Calculated properties

Formula & Space group & System & Functional & Remark & Formation energy with the Fermi level at midgap [eV] \\
\hline
SrGa$_2$As$_2$ & P2/m & substitutional S on the As site (S$_\text{As}$), lattice site 2n, (x, y, z) = (0.24, 0.5, 0.02), synthesis conditions where the defect forms most readily & r2SCAN with HSE06 band edges & further charges may be stable & 1.73 \\
Y$_2$ZnSe$_4$ & Fd-3m & substitutional Tb on the Y site (Tb$_\text{Y}$), growth conditions giving the lowest defect formation energy & r2SCAN+rVV10 with HSE06 band edges & - & 0.11 \\
CuCdGaS$_3$ & Cm & Cd-site vacancy (V$_\text{Cd}$), growth conditions giving the lowest defect formation energy & r2SCAN with HSE06 band edges & further charges may be stable & 0.46 \\
zincblende gallium nitride & - & substitutional Si on the Ga site (Si$_\text{Ga}$), growth conditions giving the lowest defect formation energy & r2SCAN with HSE06 band edges & - & -0.54 \\
Sr2GaAlSe5 & Cmc21 & Fe on Ga's site, in the growth that favours it most & r2SCAN+rVV10 with HSE06 band edges & - & 0.36 \\
KS2O3 & Cc & N on O's site, site 4a at 0.12 0.06 0.44, in the growth that favours it most & r2SCAN with HSE06 band edges & - & 3.52 \\
CuAu-ordered copper aluminum disulfide & - & native Al interstitial (Al$_\text{i}$), growth conditions giving the lowest defect formation energy & r2SCAN with HSE06 band edges & - & 4.65 \\
IrSbS & Pbca & O on S's site, in the growth that favours it most & r2SCAN with HSE06 band edges & further charges may be stable & 1.13 \\
CsMgH$_3$ & R-3m & substitutional K on the Cs site (K$_\text{Cs}$), Wyckoff position 3a at (0, 0, 0), chemical potentials set by the host's decomposition phases & r2SCAN with HSE06 band edges & further charges may be stable & 0.27 \\
Mg$_2$In$_2$Se$_5$ & P-3m1 & native Se interstitial (Se$_\text{i}$), growth conditions giving the lowest defect formation energy & r2SCAN+rVV10 with HSE06 band edges & - & 1.42 \\
orthorhombic Sr2Si & Pnma & P on Si's site, in the growth that favours it most & r2SCAN with HSE06 band edges & further charges may be stable & -0.07 \\
SrNb2O6 & P21/c & Li on Sr's site, in the growth that favours it most & r2SCAN with HSE06 band edges & - & 1.20 \\